Simulation summary

We ran Boltzmann equation in PET-MAD, on a structure that the potential relaxed and DFT didn't on Ti2C (space group Fd-3m) (temperature: 300) (remark: without scattering by electrons; metallic, and in good metals electrons carry most of the heat; the lattice part leaves out scattering by electrons, so may be too high) and found that its bb component of the lattice thermal conductivity tensor at room temperature (BTE with MLIP force constants) is 28.12 W/(m·K) and its lattice thermal conductivity along [001] at room temperature obtained by solving the BTE with MLIP force constants is 28.12 W/(m·K).